U₃NaCs₃S₈ [R3̄m] | r2SCAN+rVV10 shifted to the HSE06 gap | long-wavelength limit of the optical refractive index n∞: 2.24 | high-frequency dielectric constant ε∞: 5.04 | refractive index at 589 nm: 2.60 | long-wavelength birefringence: 0.352 | birefringence at a wavelength of 589 nm: 0.771 | direct-transition absorption onset at α = 1 × 10⁴ cm⁻¹: 2.39 eV
MoW₂Te₆ [P3m1] | r2SCAN shifted to the HSE06 gap+SOC | long-wavelength limit of the optical refractive index n∞: 3.74 | high-frequency dielectric constant ε∞: 14.0 | refractive index at 589 nm: 4.38 | long-wavelength birefringence: 0.844 | birefringence at a wavelength of 589 nm: 1.005 | direct-transition absorption onset at α = 1 × 10⁴ cm⁻¹: 1.18 eV
CuAg₃Cl₈ [C2/m] | r2SCAN+rVV10 shifted to the HSE06 gap | long-wavelength limit of the optical refractive index n∞: 2.76 | high-frequency dielectric constant ε∞: 7.64 | long-wavelength birefringence: 1.542 | birefringence at a wavelength of 589 nm: 1.543 | direct-transition absorption onset at α = 1 × 10⁴ cm⁻¹: 1.53 eV | calculated absorption onset energy minus bandgap: 0.05 eV
Ba2Sr(PO4)2 [R-3m] | r2SCAN shifted to the HSE06 gap | long-wavelength limit of the optical refractive index n∞: 1.73 | high-frequency dielectric constant ε∞: 2.99 | refractive index at 589 nm: 1.75 | long-wavelength birefringence: 0.002 | birefringence at a wavelength of 589 nm: 0.002 | V-number: 68
PuBaRb₂O₅ [Immm] | r2SCAN shifted to the HSE06 gap | long-wavelength limit of the optical refractive index n∞: 1.89 | high-frequency dielectric constant ε∞: 3.56 | refractive index at 589 nm: 1.93 | long-wavelength birefringence: 0.065 | birefringence at a wavelength of 589 nm: 0.065 | V-number: 26
Ce₂RbBr₇ [Cmmm] | r2SCAN+U shifted to the HSE06 gap | long-wavelength limit of the optical refractive index n∞: 1.70 | high-frequency dielectric constant ε∞: 2.89 | refractive index at 589 nm: 1.73 | long-wavelength birefringence: 0.038 | birefringence at a wavelength of 589 nm: 0.042 | V-number: 38
DyNaSeS [R3m] | r2SCAN shifted to the HSE06 gap | long-wavelength limit of the optical refractive index n∞: 2.28 | high-frequency dielectric constant ε∞: 5.22 | refractive index at 589 nm: 2.41 | long-wavelength birefringence: 0.125 | birefringence at a wavelength of 589 nm: 0.164 | V-number: 13
Tb₄N₂Te₃ [Pnna] | r2SCAN+rVV10 shifted to the HSE06 gap | long-wavelength limit of the optical refractive index n∞: 2.76 | high-frequency dielectric constant ε∞: 7.63 | refractive index at 589 nm: 3.08 | long-wavelength birefringence: 0.178 | birefringence at a wavelength of 589 nm: 0.296 | direct-transition absorption onset at α = 1 × 10⁴ cm⁻¹: 2.49 eV
KYCuBr6 [C2] | r2SCAN+rVV10 shifted to the HSE06 gap | long-wavelength limit of the optical refractive index n∞: 1.86 | high-frequency dielectric constant ε∞: 3.44 | refractive index at 589 nm: 1.98 | long-wavelength birefringence: 0.163 | birefringence at a wavelength of 589 nm: 0.276 | direct-transition absorption onset at α = 1 × 10⁴ cm⁻¹: 2.32 eV
Al₂NiS₄ [R3̄m] | r2SCAN+rVV10 shifted to the HSE06 gap | long-wavelength limit of the optical refractive index n∞: 2.40 | high-frequency dielectric constant ε∞: 5.75 | refractive index at 589 nm: 2.58 | long-wavelength birefringence: 0.044 | birefringence at a wavelength of 589 nm: 0.122 | direct-transition absorption onset at α = 1 × 10⁴ cm⁻¹: 2.51 eV
C₁₄H₁₀Hg₂S₂ [P1̄] | r2SCAN+rVV10 shifted to the HSE06 gap | long-wavelength limit of the optical refractive index n∞: 2.16 | high-frequency dielectric constant ε∞: 4.66 | refractive index at 589 nm: 2.49 | long-wavelength birefringence: 0.988 | birefringence at a wavelength of 589 nm: 1.642 | direct-transition absorption onset at α = 1 × 10⁴ cm⁻¹: 2.43 eV
Sn₂Ca₃O₇ [Cmc2₁] | r2SCAN shifted to the HSE06 gap | long-wavelength limit of the optical refractive index n∞: 1.88 | high-frequency dielectric constant ε∞: 3.52 | refractive index at 589 nm: 1.91 | long-wavelength birefringence: 0.006 | birefringence at a wavelength of 589 nm: 0.007 | V-number: 38
MgAgF₆ [P1̄] | r2SCAN shifted to the HSE06 gap | long-wavelength limit of the optical refractive index n∞: 1.94 | high-frequency dielectric constant ε∞: 3.77 | refractive index at 589 nm: 2.17 | long-wavelength birefringence: 0.116 | birefringence at a wavelength of 589 nm: 0.249 | direct-transition absorption onset at α = 1 × 10⁴ cm⁻¹: 2.14 eV
Cu₃TaPo₂Se₂ [Cmm2] | r2SCAN shifted to the HSE06 gap+SOC | long-wavelength limit of the optical refractive index n∞: 2.99 | high-frequency dielectric constant ε∞: 8.96 | refractive index at 589 nm: 3.72 | long-wavelength birefringence: 0.201 | birefringence at a wavelength of 589 nm: 0.451 | direct-transition absorption onset at α = 1 × 10⁴ cm⁻¹: 1.93 eV
Ga3Cl7 [Pna21] | r2SCAN+rVV10 shifted to the HSE06 gap | long-wavelength limit of the optical refractive index n∞: 1.82 | high-frequency dielectric constant ε∞: 3.32 | refractive index at 589 nm: 1.86 | long-wavelength birefringence: 0.005 | birefringence at a wavelength of 589 nm: 0.005 | V-number: 30
scheelite-type samarium vanadate | r2SCAN shifted to the HSE06 gap | long-wavelength limit of the optical refractive index n∞: 2.14 | high-frequency dielectric constant ε∞: 4.59 | refractive index at 589 nm: 2.21 | long-wavelength birefringence: 0.095 | birefringence at a wavelength of 589 nm: 0.106 | V-number: 26